Compound, System, Functional, Remark, Energy change from the isolated neutral dangling bond and gaseous HF to the initial state [eV]
Ge dangling bond back-bonded to two Ge and one O near the GeO2/Ge(001) interface, "0.9 Å into the Ge from interface 1, total charge 0, reaction: Ge• + HF → Ge-F + H", r²SCAN, one path at one site in one model; an end point may not be fully relaxed; the path dips below its start; not checked against measurements, -0.16